Crystal; Symmetry; Case; Functional; Remark; Result
AlHCp adsorbed on Al/Ni-terminated NiAl(110); -; -; r2SCAN+rVV10//rev-vdW-DF2; "the same calculation in rev-vdW-DF2 missed its lab check; some starts fell apart, so it may be short-lived"; formation energy (against Al(s), CH4(g) and H2(g)) 5.20 eV
one Mg atom on defect-free freestanding single-layer GaSe; -; -; RPBE on r2SCAN+rVV10 geometries; "not checked against measurements; a trap on the path costs more to leave"; barrier to pass through the sheet from where it lands 1.77 eV
gaseous YFCl2; -; name: dichlorofluoroyttrium; ωB97M-V//ωB97X-D3(BJ); not checked against measurements; "vertical ionization energy 11.61 eV; adiabatic ionization energy 10.51 eV; vertical electron affinity 1.11 eV; adiabatic electron affinity 1.26 eV; anion vertical detachment energy 1.46 eV"
Ni(EtCp)2 adsorbed on Ni/Si-terminated NiSi(111); -; -; detailed balance with unit sticking on rev-vdW-DF2; this method missed its lab check on binding energies; "log10 of the desorption rate constant in s⁻¹ (200 °C) -1.7; log10 of the desorption rate constant in s⁻¹ (300 °C) 2.1; log10 of the desorption rate constant in s⁻¹ (400 °C) 4.8"
Pt; Fm-3m; N migration by the interstitial mechanism; r2SCAN + harmonic transition-state theory; "this method missed its lab check on diffusivities; run without spin, though r2SCAN would give the crystal moments"; "log10 of the diffusivity in m²/s (100 °C) -30.2; log10 of the diffusivity in m²/s (400 °C) -19.5; log10 of the diffusivity in m²/s (800 °C) -14.5; activation energy of diffusion (Arrhenius slope at 400 °C) 1.78 eV; log10 of the diffusion prefactor D0 in m²/s (400 °C) -6.2"
non-crystalline In–Ga–Zn oxide with [In]:[Ga]:[Zn] = 10:1:1; -; "In atom (bonded to 5 O; 2.26 Å from the defect) at an O vacancy holding one H (charge -1; as H on metal; the missing O was bonded to 4 In; nearest metals In at 2.2 Å, In at 2.2 Å, In at 2.2 Å, In at 2.3 Å and In at 3.6 Å)"; r²SCAN; "not checked against measurements; a learned potential made the glass; it may ionize in a larger cell; metals trap two of the electrons, and in HSE06 such forms are almost never as stable as charge +1; without the cell's charged background, about 0.2 eV higher per unit of positive charge; with the core hole its sign may differ"; "initial-state In 1s binding-energy shift (relative to its element's mean in the defect-free film) -0.21 eV; initial-state In 1s binding-energy shift (relative to the same atom without the defect) -0.17 eV"
Ru(0001)-p(2×2)-O (θ = 1/4, hcp sites); -; "C atom (bonded to 3 H and C; 5.5 Å above the adsorbate-free surface's top heavy atom; one of 3 alike) of intact adsorbed Si(OEt)4, coverage 0.99 per nm²"; r2SCAN on r2SCAN+rVV10 geometries; -; "Bader charge of C (ground state) 0.01 e; range of the initial-state C 1s shifts over the like atoms (highest less lowest) 0.16 eV"
fcc Al(111) with one adsorbed Ti atom per cell; -; 111 Å² surface cell; PBEsol + Boltzmann transport; the same calculation in r2SCAN missed its lab check; "diffuseness 1 - p of electron scattering (share of drift momentum lost, 0 if specular) 0.688; added resistivity times thickness per surface of a thick film 6.14 μΩ cm nm; diffuse-scattering cross-section per defect 21.9 Å²; rise in resistivity times thickness over the clean surface's, scaled to one defect per nm² 1.96 μΩ cm nm"
gas-phase dissociative ionization e⁻ + InMe(NMe2) → InMe⁺ + NMe2 + 2 e⁻; -; -; PBE0-D3(BJ)//ωB97X-D3(BJ); not checked against measurements; thermochemical threshold energy at 0 K 8.31 eV
Al2O3; -; knocked-on oxygen atom, corundum structure, bonded to 4 Al, 190-atom cell at 0 K, kicked along [-0.2 -0.8 1 -0.17], 61° from pointing at a bonded neighbour, on a line that passes 0.9 Å from the Al atom 3.1 Å ahead, one trajectory after a recoil of 24.8 eV; r2SCAN molecular dynamics; -; "kinetic energy of the struck atom (at 2.62 fs) 23.30 eV; kinetic energy of the struck atom (at 3.97 fs) 21.61 eV; kinetic energy of the struck atom (at 6.12 fs) 18.15 eV; kinetic energy of the struck atom (at 8.5 fs) 13.52 eV; kinetic energy of the struck atom (at 12.48 fs) 6.75 eV; kinetic energy of the struck atom (at 18.43 fs) 3.02 eV"
a vacancy of P beside a vacancy of P across the layer in free-standing monolayer phosphorene; -; -; r2SCAN+rVV10; "depends on the cell's size; not checked against measurements"; binding energy (positive if they attract) (between neutral defects) 1.05 eV
SiO2(101)-supported Mo_2 (α-cristobalite phase, 2.4 –OSiMe3 and 2.4 –OH per nm² of surface); -; lowest form found, unreacted with the surface; r2SCAN+rVV10; "this method missed its lab check; may include a change of the surface itself; an atom lies within the surface; rests on an intact structure that is metastable against reacting with the surface"; "energy per atom relative to the bulk metal 4.23 eV; binding energy per atom against free atoms (positive if bound) 1.76 eV"